{"formula": "low-density a-InGaZnO4 model with ρ = 5.53 g·cm⁻³", "case": "In atom (neighbours O at 2.02, 2.07, 2.08 and 2.10 Å; nearest metal Zn at 3.20 Å; 4.49 Å from the defect) at an O vacancy holding one H (charge 0; as H on metal; the missing O was bonded to 1 In and 2 Zn; nearest metals Zn at 1.3 Å, Zn at 2.1 Å, In at 2.1 Å, Ga at 3.1 Å and Zn at 3.7 Å)", "xc": "HSE06 on r2SCAN geometries", "remark": "not checked against measurements; a learned potential made the glass; it may ionize in a larger cell; this method's Ga and In couplings were 30 to 70% too small in two measured radicals; the isotropic part lacks core polarization; this form is never the stable one in HSE06", "a_iso(¹¹⁵In) [MHz]": 126, "principal hyperfine parameter Aii of ¹¹⁵In (smallest in magnitude) [MHz]": 124, "principal value of A(¹¹⁵In) with the second-largest magnitude [MHz]": 124, "¹¹⁵In hyperfine coupling tensor principal component (largest in magnitude) [MHz]": 129}